First-principles data

## tetragonal NbWSi₄(001) slab (I4₁/amd), film thickness 12.0 Å
r²SCAN results
density of states within about 0.2 eV of the Fermi level: 0.355 states/eV per atom

## beta-germanium nitride (P6₃/m), neutral germanium monovacancy (V_Ge), 42-atom supercell, Ge-rich conditions
GGA-PBEsol results
remark: doubtful: it includes the strain energy of another functional's geometry
formation energy: 8.8 eV

## hcp gold(0001) slab, film thickness 17.1 Å
revPBE+D3(BJ) results
work function: 5.0 eV
experimental value: Au (Fm-3m): work function 5.1 eV (approximate)

## rhombohedral AlGa₃InP₅(112̄0) slab (R3m), film thickness 7.8 Å
r²SCAN results
electron affinity: 4.1 eV